Computed values

formula & system & functional & remark & result \\
\hline
reaction Ru(chd)(CO)3* → Ru(CO)3* + chd* on Al-terminated RuAl(100) precovered with 4.3 C2H5 per nm² & 1.61 nm² cell, chd: 1,3-cyclohexadiene & harmonic transition-state theory on optB88-vdW//rev-vdW-DF2 & the same calculation in rev-vdW-DF2 missed its lab check on clean surfaces' barriers; may be too fast, as any rise to the separated fragments isn't counted & decadic logarithm of the forward rate coefficient in s⁻¹ at 200 °C 4.5; decadic logarithm of the forward rate coefficient in s⁻¹ at 300 °C 5.9; decadic logarithm of the forward rate coefficient in s⁻¹ at 400 °C 6.9 \\
HCOOH* dissociation to COOH* and H* on Ru(0001) with 1.9 preadsorbed methylcyclopentadienyl groups per nm² & 1.59 nm² cell & harmonic transition-state theory on r2SCAN+rVV10//rev-vdW-DF2 & the same calculation in rev-vdW-DF2 missed its lab check on clean surfaces' barriers & decadic logarithm of the forward rate coefficient in s⁻¹ at 200 °C 12.8; decadic logarithm of the forward rate coefficient in s⁻¹ at 300 °C 12.8; decadic logarithm of the forward rate coefficient in s⁻¹ at 400 °C 12.7; log10 of the reverse rate constant in s⁻¹ at 300 °C, per site at unit coverages 2.7 \\
Rh(CH$_3$C(O)CHC(CH$_2$)O)(CO)$_2$* → Rh(CO)$_2$* + CH$_3$C(O)CHC(CH$_2$)O* on Rh(100) & - & harmonic transition-state theory on optB88-vdW//rev-vdW-DF2 & the same calculation in rev-vdW-DF2 missed its lab check on barriers & decadic logarithm of the forward rate coefficient in s⁻¹ at 200 °C 8.9; decadic logarithm of the forward rate coefficient in s⁻¹ at 300 °C 9.7; decadic logarithm of the forward rate coefficient in s⁻¹ at 400 °C 10.2; log10 of the reverse rate constant in s⁻¹ at 300 °C, per site at unit coverages 8.6 \\
bond cleavage in (CH$_3$)$_3$CNH$_2$* yielding (CH$_3$)$_3$CNH* and H* on the (110) facet of Mo after preadsorption of 2.3 C5H4Et per nm² & 1.75 nm² cell & harmonic transition-state theory on rev-vdW-DF2 & this method missed its lab check on clean surfaces' barriers; may be too fast, as any rise to the separated fragments isn't counted & decadic logarithm of the forward rate coefficient in s⁻¹ at 200 °C 6.5; decadic logarithm of the forward rate coefficient in s⁻¹ at 300 °C 7.5; decadic logarithm of the forward rate coefficient in s⁻¹ at 400 °C 8.3 \\
decomposition of Si$_2$H$_6$* to SiH$_3$SiH$_2$* + H* over Co/Si-terminated CoSi(100) in the presence of preadsorbed atomic chlorine (8.5 atoms/nm²) & 1.17 nm² cell & harmonic transition-state theory on RPBE//rev-vdW-DF2 & the surface itself rearranges; it may split as it lands; the layer rearranges into a higher form than its reference, and a lower one may exist; the reactant is unbound in this method, so this means little & decadic logarithm of the forward rate coefficient in s⁻¹ at 200 °C -12.6; decadic logarithm of the forward rate coefficient in s⁻¹ at 300 °C -8.8; decadic logarithm of the forward rate coefficient in s⁻¹ at 400 °C -6.1 \\
the reaction Hf(HF)NF2* → HfNF2* + HF* on Hf/N-terminated HfN(100) & - & harmonic transition-state theory on rev-vdW-DF2 & this method missed its lab check on barriers; a reactant or product has no intact minimum & decadic logarithm of the forward rate coefficient in s⁻¹ at 200 °C 6.7; decadic logarithm of the forward rate coefficient in s⁻¹ at 300 °C 7.8; decadic logarithm of the forward rate coefficient in s⁻¹ at 400 °C 8.5 \\
the reaction Al(CH3CH(CH2)CH3)Br* → Al(CH3CH(CH2)CH3)* + Br* on Al-terminated D023-ZrAl3(110) & - & harmonic transition-state theory on r2SCAN+rVV10//rev-vdW-DF2 & the same calculation in rev-vdW-DF2 missed its lab check on barriers & decadic logarithm of the forward rate coefficient in s⁻¹ at 200 °C 10.9; decadic logarithm of the forward rate coefficient in s⁻¹ at 300 °C 11.1; decadic logarithm of the forward rate coefficient in s⁻¹ at 400 °C 11.3; log10 of the reverse rate constant in s⁻¹ at 300 °C, per site at unit coverages 11.0 \\
reaction Ir(Me-amd)(CO)2* → Ir(CO)2* + Me-amd* on Ir(111) precovered with 7.4 Si per nm² & 1.61 nm² cell, Me-amd: N,N'-dimethylacetamidinate & harmonic transition-state theory on RPBE//rev-vdW-DF2 & the surface itself rearranges; the barrier may be far too high, as the path may not begin at the reactant's lowest pose; the path may rise further; only an estimate, as no saddle converged; may be too fast, as any rise to the separated fragments isn't counted & decadic logarithm of the forward rate coefficient in s⁻¹ at 200 °C 1.2; decadic logarithm of the forward rate coefficient in s⁻¹ at 300 °C 3.3; decadic logarithm of the forward rate coefficient in s⁻¹ at 400 °C 4.9 \\
reaction SiH$_4$* + Cl* -> SiH$_3$* + HCl* on silicon-terminated NbSi$_2$(10$\bar{1}$2) precovered with 9.1 Cl/nm² & 1.53 nm² cell & harmonic transition-state theory on RPBE//rev-vdW-DF2 & the surface itself rearranges; an adsorbed state may be short-lived; the layer rearranges into a higher form than its reference, and a lower one may exist; the layer has a lower arrangement that the search missed; the barrier may be too high, as the path starts above the reactants' lowest state; the search may have missed a lower arrangement of the layer; may include a further rebuilding of the surface & log10 of the forward rate coefficient in s⁻¹ per surface site at 200 °C, for unit coverages of the reactants -27.9; log10 of the forward rate coefficient in s⁻¹ per surface site at 300 °C, for unit coverages of the reactants -21.2; log10 of the forward rate coefficient in s⁻¹ per surface site at 400 °C, for unit coverages of the reactants -16.4 \\
reaction Ti(N(CH3)2)2Cl2* → Ti(CH3NCH2)(N(CH3)2)Cl2* + H* on Si/Ti-terminated C54-TiSi2(131) (axes a < b < c) & - & harmonic transition-state theory on optB88-vdW//rev-vdW-DF2 & the same calculation in rev-vdW-DF2 missed its lab check on barriers; the barrier may be too low, as DFT didn't follow the whole path; it probably has a faster way to split & decadic logarithm of the forward rate coefficient in s⁻¹ at 200 °C 4.6; decadic logarithm of the forward rate coefficient in s⁻¹ at 300 °C 6.2; decadic logarithm of the forward rate coefficient in s⁻¹ at 400 °C 7.4; log10 of the reverse rate constant in s⁻¹ at 300 °C, per site at unit coverages 4.4; log10 of the reactive uptake coefficient per gas-surface collision at T = 300 °C 0.0 \\
SiH$_2$SiH$_2$(ads) → 2 SiH$_2$(ads) on Ti$_5$Si$_3$(0001) with Si/Ti termination & - & harmonic transition-state theory on optB88-vdW//rev-vdW-DF2 & the same calculation in rev-vdW-DF2 missed its lab check on barriers; the program warned about an electronic state & decadic logarithm of the forward rate coefficient in s⁻¹ at 200 °C 5.1; decadic logarithm of the forward rate coefficient in s⁻¹ at 300 °C 6.6; decadic logarithm of the forward rate coefficient in s⁻¹ at 400 °C 7.6; log10 of the reverse rate constant in s⁻¹ at 300 °C, per site at unit coverages 1.5 \\
reaction Co(tmeda)Cl2* → Co(CH3N(CH2)CH2CH2N(CH3)CH3)Cl2* + H* on Si-terminated CoSi2(111) precovered with 2.7 N(CH3)2 per nm² & 1.49 nm² cell, tmeda: tetramethylethylenediamine & harmonic transition-state theory on r2SCAN+rVV10//rev-vdW-DF2 & the same calculation in rev-vdW-DF2 missed its lab check on clean surfaces' barriers; a bond is so stretched that an adsorbate may be little more than its pieces; includes a transfer of charge that depends on the cell, and is probably overstated; may be too fast, as any rise to the separated fragments isn't counted; further bonds break past the saddle & decadic logarithm of the forward rate coefficient in s⁻¹ at 200 °C -6.8; decadic logarithm of the forward rate coefficient in s⁻¹ at 300 °C -3.4; decadic logarithm of the forward rate coefficient in s⁻¹ at 400 °C -1.0 \\
the reaction SiH3CH3* → SiH2CH3* + H* on Si-terminated hexagonal MoSi2(10-11) & - & harmonic transition-state theory on optB88-vdW//rev-vdW-DF2 & the same calculation in rev-vdW-DF2 missed its lab check on barriers & decadic logarithm of the forward rate coefficient in s⁻¹ at 200 °C 6.0; decadic logarithm of the forward rate coefficient in s⁻¹ at 300 °C 7.0; decadic logarithm of the forward rate coefficient in s⁻¹ at 400 °C 7.7; log10 of the reverse rate constant in s⁻¹ at 300 °C, per site at unit coverages 0.8; log10 of the reactive uptake coefficient per gas-surface collision at T = 300 °C -4.6 \\
reaction AlH(acac)* → Al(acac)* + H* on Al/Cu-terminated η2-CuAl(001) (axes b < c < a) & acac: acetylacetonate & harmonic transition-state theory on rev-vdW-DF2 & this method missed its lab check on barriers & decadic logarithm of the forward rate coefficient in s⁻¹ at 200 °C 1.7; decadic logarithm of the forward rate coefficient in s⁻¹ at 300 °C 3.7; decadic logarithm of the forward rate coefficient in s⁻¹ at 400 °C 5.2; log10 of the reverse rate constant in s⁻¹ at 300 °C, per site at unit coverages 8.2 \\
Al(CH$_3$)F$_2$* → Al(CH$_3$)F* + F* on the Al-terminated Ni$_2$Al$_3$(10$\bar{1}$1) surface & - & harmonic transition-state theory on optB88-vdW//rev-vdW-DF2 & the same calculation in rev-vdW-DF2 missed its lab check on barriers & decadic logarithm of the forward rate coefficient in s⁻¹ at 200 °C 7.7; decadic logarithm of the forward rate coefficient in s⁻¹ at 300 °C 8.6; decadic logarithm of the forward rate coefficient in s⁻¹ at 400 °C 9.3; log10 of the reverse rate constant in s⁻¹ at 300 °C, per site at unit coverages 12.2; log10 of the reactive uptake coefficient per gas-surface collision at T = 300 °C 0.0 \\
reaction SiH4* + Cl* → SiH3* + HCl* on Si-terminated MnP-type RhSi(011) (axes b < a < c) precovered with 8.8 Cl per nm² & 1.58 nm² cell & harmonic transition-state theory on RPBE//rev-vdW-DF2 & DFT didn't follow the whole path & log10 of the forward rate coefficient in s⁻¹ per surface site at 200 °C, for unit coverages of the reactants -5.3; log10 of the forward rate coefficient in s⁻¹ per surface site at 300 °C, for unit coverages of the reactants -2.5; log10 of the forward rate coefficient in s⁻¹ per surface site at 400 °C, for unit coverages of the reactants -0.6; log10 of the reverse rate constant in s⁻¹ at 300 °C, per site at unit coverages 1.1 \\
the reaction Al(CH3CH(CH2)CH3)(iPr-amd)* → Al(CH3CH(CH2)CH3)* + iPr-amd* on Al-terminated NiAl(100) & iPr-amd: N,N'-diisopropylacetamidinate & harmonic transition-state theory on optB88-vdW//rev-vdW-DF2 & the same calculation in rev-vdW-DF2 missed its lab check on barriers; DFT didn't follow the whole path & decadic logarithm of the forward rate coefficient in s⁻¹ at 200 °C 3.0; decadic logarithm of the forward rate coefficient in s⁻¹ at 300 °C 4.8; decadic logarithm of the forward rate coefficient in s⁻¹ at 400 °C 6.1; log10 of the reverse rate constant in s⁻¹ at 300 °C, per site at unit coverages -0.3 \\
reaction Cu(cod)* → Cu(cyclo[CH2CH2CHCHCH2CHCHCH])* + H* on Al/Cu-terminated θ-CuAl2(101) & cod: 1,5-cyclooctadiene & harmonic transition-state theory on r2SCAN+rVV10//rev-vdW-DF2 & the same calculation in rev-vdW-DF2 missed its lab check on barriers & decadic logarithm of the forward rate coefficient in s⁻¹ at 200 °C 4.4; decadic logarithm of the forward rate coefficient in s⁻¹ at 300 °C 5.7; decadic logarithm of the forward rate coefficient in s⁻¹ at 400 °C 6.7; log10 of the reverse rate constant in s⁻¹ at 300 °C, per site at unit coverages 3.9 \\
AlH(CH$_3$)$_2$* → AlH(CH$_3$)* + CH$_3$* on the Al/Ir-terminated IrAl(110) surface with 3.9 preadsorbed Al atoms/nm² & 1.02 nm² cell & harmonic transition-state theory on rev-vdW-DF2 & this method missed its lab check on clean surfaces' barriers; it may split as it lands; the saddle is mainly another motion than the bond's breaking & decadic logarithm of the forward rate coefficient in s⁻¹ at 200 °C 5.6; decadic logarithm of the forward rate coefficient in s⁻¹ at 300 °C 6.8; decadic logarithm of the forward rate coefficient in s⁻¹ at 400 °C 7.6 \\